{"formula": "(2×1)-reconstructed Ge(001) with one substitutional B opposite the first atom in the same dimer and H coverage outside the active site", "case": "reaction Cl* + H* → HCl(g) (recombinative desorption) at neighbouring atoms of two dimers in one row (Ge-Cl and Ge-H), H-free B, 2.56 nm² cell", "xc": "HSE06-D3(BJ)//r2SCAN+rVV10 with a ωB97M-V cluster correction", "remark": "r2SCAN+rVV10 missed its lab check on barriers; no saddle was found", "activation barrier [eV]": 2.44}